Computed values

| compound | space group | system | method | result |
|---|---|---|---|---|
| BiSbTe3 | P2/m | - | r2SCAN and r2SCAN+rVV10 | frequency of the highest polar LO mode 155 1/cm |
| sylvanite AgAuTe4 | - | - | HSE06+SOC | intrinsic conductivity per unit relaxation time (σ/τ) along the best-conducting principal axis at room temperature 0.60 ×10¹⁸ per Ω m s; intrinsic conductivity per unit relaxation time (σ/τ) along the best-conducting principal axis at T = 600 K 2.7 ×10¹⁸ per Ω m s; intrinsic conductivity per unit relaxation time (σ/τ) along the best-conducting principal axis at T = 900 K 7.0 ×10¹⁸ per Ω m s; second-largest principal value of intrinsic σ/τ at room temperature 0.51 ×10¹⁸ per Ω m s; second-largest principal value of intrinsic σ/τ at 600 K 2.5 ×10¹⁸ per Ω m s; second-largest principal value of intrinsic σ/τ at 900 K 5.9 ×10¹⁸ per Ω m s |
| CoGe(BO3)2 | R-3, no. 148 | - | r2SCAN+U | per-axis rms displacement of Co atoms from equilibrium at 0 K 0.039 angstrom; per-axis rms displacement of Ge atoms from equilibrium at 0 K 0.032 angstrom; per-axis rms displacement of B atoms from equilibrium at 0 K 0.049 angstrom; per-axis rms displacement of O atoms from equilibrium at 0 K 0.050 angstrom |
| GeSbSe | Pnna, no. 52 | at a temperature of 300 K | r2SCAN+rVV10 | lattice contribution to the thermal conductivity 1.9 W/mK; monoisotopic lattice thermal conductivity 2.0 W/mK; lattice thermal conductivity at a grain size of 100 nm 1.2 W/mK; thermal diffusivity due to phonons 1.5 mm²/s; volumetric heat capacity at constant volume 1.33 MJ/(m³ K); heat-capacity-weighted anharmonic linewidth (% of frequency) 1.2 |